Computed values

Calculations on Mo2WS6 in P-6m2 with r2SCAN yield a NLO coefficient d_powder of 4.60 pm/V, a maximum second-order NLO coefficient d for co-polarized fundamental and SH waves of 6.67 pm/V and a Miller δ of 0.005 pm/V.
With r2SCAN, we obtain for Li4Ga3Si3O12Br in P-43n a NLO coefficient d_powder of 0.61 pm/V, a maximum second-order NLO coefficient d for co-polarized fundamental and SH waves of 0.84 pm/V, an index of refraction of 1.603 and a Miller δ of 0.159 pm/V.
Calculations on BaZn(BO3)F in P-6 with r2SCAN yield a NLO coefficient d_powder of 1.38 pm/V, a maximum second-order NLO coefficient d for co-polarized fundamental and SH waves of 2.00 pm/V and a Miller δ of 0.201 pm/V.
Calculations on fresnoite-type barium titanium germanate in P4bm with r2SCAN yield a NLO coefficient d_powder of 3.09 pm/V, a maximum second-order NLO coefficient d for co-polarized fundamental and SH waves of 3.54 pm/V and a Miller δ of 0.261 pm/V.
Calculations on strontium aluminate in C2 with r2SCAN yield a NLO coefficient d_powder of 0.35 pm/V, a maximum second-order NLO coefficient d for co-polarized fundamental and SH waves of 0.63 pm/V and a Miller δ of 0.065 pm/V.
Calculations on CdAg2SiTeSe3 in Cm with r2SCAN yield a NLO coefficient d_powder of 43.1 pm/V, a maximum second-order NLO coefficient d for co-polarized fundamental and SH waves of 102 pm/V and a Miller δ of 0.141 pm/V.
With r2SCAN, we obtain for GaSeS in P1 a NLO coefficient d_powder of 62.1 pm/V, a maximum second-order NLO coefficient d for co-polarized fundamental and SH waves of 137 pm/V and a Miller δ of 0.298 pm/V.
With r2SCAN, we obtain for InSnBF6 in C2 a NLO coefficient d_powder of 1.90 pm/V, a maximum second-order NLO coefficient d for co-polarized fundamental and SH waves of 3.66 pm/V and a Miller δ of 0.531 pm/V.
Calculations on ordered Mg0.75Cd0.25Te in P-43m with r2SCAN yield a NLO coefficient d_powder of 15.3 pm/V, a maximum second-order NLO coefficient d for co-polarized fundamental and SH waves of 20.8 pm/V, an index of refraction of 2.343 and a Miller δ of 0.169 pm/V.
Calculations on RbLiB2H8 in Cmc21 with r2SCAN yield a NLO coefficient d_powder of 0.16 pm/V, a maximum second-order NLO coefficient d for co-polarized fundamental and SH waves of 0.22 pm/V and a Miller δ of 0.053 pm/V.
Calculations on Tl3AsO4 in P63 with r2SCAN yield a NLO coefficient d_powder of 4.11 pm/V, a maximum second-order NLO coefficient d for co-polarized fundamental and SH waves of 9.95 pm/V and a Miller δ of 0.120 pm/V.
With r2SCAN, we obtain for BiAgCaF6 in P42nm a NLO coefficient d_powder of 0.55 pm/V, a maximum second-order NLO coefficient d for co-polarized fundamental and SH waves of 1.28 pm/V and a Miller δ of 0.152 pm/V.